Relaxed structures from a DFT study of the reaction Al(C2H5)3* → Al(C2H5)2* + C2H5* on Al-terminated γ-TiAl(110) precovered with 6.6 C2H5 per nm²

They can include metastable forms and reference structures, such as a clean host or a free molecule. Learned potentials proposed many of the starting structures, and made any amorphous part.

A slab (Al48C18H45Ti36), relaxed in rev-vdW-DF2 with the first 48 atoms held:
147
Lattice="12.1905 0 0 -4.0635 11.2331 0 0 0 27.5" pbc="T T F"
Al 0 1.404 6
Al 4.064 1.404 6
Al 8.127 1.404 6
Al 0 4.212 6
Al 4.064 4.212 6
Al 8.127 4.212 6
Al 0 7.021 6
Al 4.064 7.021 6
Al 8.127 7.021 6
Al 0 9.829 6
Al 4.064 9.829 6
Al 8.127 9.829 6
Ti 2.032 0 7.404
Ti 6.095 0 7.404
Ti 10.159 0 7.404
Ti 2.032 2.808 7.404
Ti 6.095 2.808 7.404
Ti 10.159 2.808 7.404
Ti -2.032 5.617 7.404
Ti 2.032 5.617 7.404
Ti 6.095 5.617 7.404
Ti -2.032 8.425 7.404
Ti 2.032 8.425 7.404
Ti 6.095 8.425 7.404
Al 0 1.404 8.808
Al 4.064 1.404 8.808
Al 8.127 1.404 8.808
Al 0 4.212 8.808
Al 4.064 4.212 8.808
Al 8.127 4.212 8.808
Al 0 7.021 8.808
Al 4.064 7.021 8.808
Al 8.127 7.021 8.808
Al 0 9.829 8.808
Al 4.064 9.829 8.808
Al 8.127 9.829 8.808
Ti 2.032 0 10.212
Ti 6.095 0 10.212
Ti 10.159 0 10.212
Ti 2.032 2.808 10.212
Ti 6.095 2.808 10.212
Ti 10.159 2.808 10.212
Ti -2.032 5.617 10.212
Ti 2.032 5.617 10.212
Ti 6.095 5.617 10.212
Ti -2.032 8.425 10.212
Ti 2.032 8.425 10.212
Ti 6.095 8.425 10.212
Al 0.037 1.362 11.551
Al 4.05 1.421 11.602
Al 8.091 1.414 11.637
Al 0.032 4.23 11.599
Al 4.072 4.239 11.607
Al 8.114 4.207 11.611
Al 0.008 7.023 11.602
Al -0.003 9.803 11.618
Al 8.139 9.77 11.61
Al 8.117 6.985 11.712
Al 4.055 7.068 11.69
Al 4.013 9.86 11.723
Ti 10.217 0.025 12.902
Ti 2.006 2.768 12.907
Ti 10.342 2.777 12.973
Ti -1.962 5.565 13.037
Ti 2.01 5.666 13.034
Ti -1.989 11.141 12.968
Ti -1.988 8.344 13.073
Ti 6.061 8.444 13.089
Ti 5.869 0.055 13.154
Ti 5.922 2.828 13.232
Ti 6.081 5.555 13.163
Ti 1.916 8.516 13.15
Al 0.11 1.296 14.241
Al 8.246 1.355 14.233
Al 8.293 4.024 14.19
Al 3.791 4.179 14.276
Al 8.166 9.819 14.286
Al 0.097 6.941 14.354
Al 3.989 7.053 14.648
Al 3.789 1.413 14.713
Al 0.249 4.106 14.679
H 9.475 6.059 14.788
H 2.688 9.032 14.846
Al -0.158 9.822 14.828
H 2.684 10.866 14.757
C -1.918 6.867 14.962
H -2.523 7.841 14.954
C 1.997 9.955 15.006
Al 5.556 10.127 15.222
H 6.115 5.193 15.267
Al 6.866 7.439 15.295
C 5.584 4.187 15.362
H 4.691 4.554 15.943
H 6.252 2.308 16.322
C -1.546 6.629 16.449
H -1.987 9.207 16.397
H 3.148 3.103 16.521
C 6.332 3.394 16.456
H 7.412 3.635 16.455
C 2.08 10.107 16.543
H 2.172 1.68 16.618
C 3.231 2.002 16.613
H 0.015 2.454 16.622
C -0.175 3.548 16.606
H -1.279 3.619 16.645
H -1.718 5.576 16.702
H -0.483 6.832 16.682
C 3.721 7.135 16.682
H 2.738 7.636 16.698
C -1.088 9.785 16.67
H -1.476 10.812 16.761
H 3.134 10.175 16.859
H 1.569 11.024 16.866
H 9.781 1.556 16.958
H 8.129 6.057 17.018
H 2.944 5.145 17.149
C 7.324 6.804 17.135
H -2.13 7.258 17.13
H 4.425 7.858 17.13
H 1.637 9.259 17.07
C 5.651 10.609 17.178
H 8.167 0.93 17.346
H 6.723 10.509 17.43
C 9.244 0.79 17.541
H 5.949 3.655 17.457
H 6.451 6.221 17.474
C 3.609 5.907 17.586
H 4.582 5.43 17.785
H 5.133 9.86 17.8
C 0.456 4.151 17.864
H 0.474 5.251 17.852
H 8.444 8.562 17.868
H 4.958 1.631 17.96
C 3.859 1.675 17.975
H 1.496 3.815 17.979
H -0.069 8.346 18.016
C -0.579 9.321 18.041
C 7.698 7.828 18.216
H 3.504 0.71 18.354
H 6.819 8.405 18.537
H 0.13 10.031 18.486
H 9.408 1.02 18.609
H 3.184 6.162 18.573
H 3.584 2.429 18.733
H -0.084 3.843 18.776
H -1.415 9.221 18.757
H 8.113 7.34 19.114
